DFT results

bare θ-TaN(0001), ending in Ta, surface Ta atom (bonded to 3 N, and to O of the adsorbate; level with the adsorbate-free surface's top heavy atom) beside reacted EtOH (split into C2H5O (on Ta) and H (on Ta)), coverage 1.12 per nm² | r2SCAN+rVV10 (remark: the surface is metastable, as it has a lower form; other products may be lower) | length of the shortest tantalum–nitrogen bond: 2.22 Å | max. Ta-N bond distance: 2.26 Å | Ta–O bond length to the adsorbate: 2.07 Å
bare TiN(100), Ta atom (in C12H29N3Ta; bonded to 3 N, and to N of the surface) of the adsorbed product of the step Ta(NtBu)(NEt2)3 → Ta(NtBu)(NEt2)2* + NEt2*, coverage 0.86 per nm² | r2SCAN+rVV10 (remark: the product may have lower forms) | length of the shortest tantalum–nitrogen bond: 1.88 Å | max. Ta-N bond distance: 2.12 Å | r(Ta_ads–N_surf): 2.01 Å | height relative to the topmost heavy atom of the surface before adsorption: 2.1 Å
hydroxylated h-La2O3(0001) with 10.0 OH nm⁻², Ta atom (in C6H18N3Ta; bonded to 3 N, and to 3 O of the surface) of the adsorbed product of the step O-H* + O-Ta(NMe2)4* → (O)2Ta(NMe2)3* + HNMe2 (earlier: Ta(NMe2)5 binds at O-H and loses NMe2 as HNMe2), coverage 0.83 per nm² | r2SCAN+rVV10 (remark: one of several forms of this termination; the surface is metastable, as it has a lower form; the product may have lower forms) | length of the shortest tantalum–nitrogen bond: 2.04 Å | max. Ta-N bond distance: 2.22 Å | d_min(Ta_ads–O_surf): 1.90 Å | longest Ta–O(surf) bond length: 2.18 Å | height relative to the topmost heavy atom of the surface before adsorption: 1.1 Å